DFT results

Within HISS, an O vacancy near the interface of monoclinic HfO2 with its (001) face on amorphous SiO2 (0.8 Å from interface 2 in m-HfO2) (remark: one site in one model; shallow levels aren't counted; a lower state of another sort isn't counted) is found to have a stable charge with the Fermi level at the VBM of monoclinic HfO2 of 2 e and a stable charge with the Fermi level at the CBM of monoclinic HfO2 of -1 e.